crystal  functional  remark  relative energy of substitutional Ti, referenced to the most stable Ti state there [eV]  ΔE(Ti_Ru–V_Ru) vs. the lowest-energy Ti configuration there [eV]
boundary diffusion of Ti in hcp Ru along the (11-21)[1-100] symmetric tilt boundary  PBEsol  the same calculation in r2SCAN missed its lab check  0.00  1.92